First-principles data

VSbO4 (I4_1md) was studied in PBE+U (remark: the magnetic order is undecided), where its highest magnetic moment on any atom equals 1.53 μ_B, its magnetization equals 0.34 T and its energetic preference for ferromagnetism over the lowest-lying alternative ordering equals 0.0 meV per magnetic atom.

Within r2SCAN+U, Na3Cr5O8 (P2/m) (remark: the magnetic order is undecided) is found to have a highest magnetic moment on any atom of 3.61 μ_B, a magnetization of 0.35 T and an energetic preference for ferromagnetism over the lowest-lying alternative ordering of -37 meV per magnetic atom.

Na2IrAs (Cmcm) was studied in r²SCAN, where its highest magnetic moment on any atom equals 0.85 μ_B, its magnetization equals 0.00 T, its magnitude of the spin polarisation P at the Fermi energy equals 0.0 % and its energetic preference for ferromagnetism over the lowest-lying alternative ordering equals -3 meV per magnetic atom.

CaYV2O6 (P2_1) was studied in r2SCAN+U (remark: the magnetic order is undecided), where its highest magnetic moment on any atom equals 1.39 μ_B, its magnetization equals 0.32 T and its energetic preference for ferromagnetism over the lowest-lying alternative ordering equals 0.0 meV per magnetic atom.